First-principles data

At the DFT (r2SCAN) level, Pt2NiGa (P4/mmm, tetragonal) shows a modulus of rigidity of 92 GPa and an elastic modulus of 243 GPa.

According to DFT (r2SCAN), TaNb2O3 (P4/mmm) has a modulus of rigidity of 165 GPa and an elastic modulus of 410 GPa.

At the DFT (r2SCAN) level, La16OTe31 (Cm, monoclinic) shows a modulus of rigidity of 26 GPa and an elastic modulus of 65 GPa.

At the DFT (r2SCAN) level, ZrV26 (Im-3m) shows a modulus of rigidity of 55 GPa and an elastic modulus of 146 GPa.

According to DFT (r2SCAN), Li3AgAu2Ga6O12 (P-31m, trigonal) has a modulus of rigidity of 66 GPa and an elastic modulus of 172 GPa.

According to DFT (r2SCAN), CoRhGe2 (Pmn2_1, orthorhombic) has a modulus of rigidity of 80 GPa and an elastic modulus of 206 GPa.

At the DFT (r2SCAN) level, NbP (I41md) shows a modulus of rigidity of 117 GPa and an elastic modulus of 292 GPa.

According to DFT (r2SCAN), Sc2Hf3GeSe10 (P-1, triclinic) has a modulus of rigidity of 25 GPa and an elastic modulus of 61 GPa.

According to r2SCAN+rVV10, Ac4Ga2PN5 (C2/c, monoclinic) has a modulus of rigidity of 43 GPa and an elastic modulus of 113 GPa.

At the DFT (r2SCAN) level, Pd4AsSe7 (P2_1, monoclinic) shows a modulus of rigidity of 27 GPa and an elastic modulus of 68 GPa.

At the r2SCAN+rVV10 level, InSnS2Cl (Pnma, orthorhombic) shows a modulus of rigidity of 12 GPa and an elastic modulus of 30 GPa.

At the r2SCAN+rVV10 level, CsGaTi2O6 (Immm, orthorhombic) shows a modulus of rigidity of 32 GPa and an elastic modulus of 85 GPa.